DFT results

amorphous Si$_3$N$_4$ slab bearing 4.3 NH$_2$ and 4.3 NH per square nanometer of surface, band of the C-H stretch of CH3 bonded to N (the highest in wavenumber of 3 such; 2 modes per cell) at the reacting site after the step N-H* + Hf(NMe2)4 → N-Hf(NMe2)3* + HNMe2, 1.2 nm² surface cell by rev-vdW-DF2 (remark: not checked against measurements; one small patch, and a learned potential made the glass; the product may have lower forms) → infrared intensity (per cell, field normal to the surface) 19 km/mol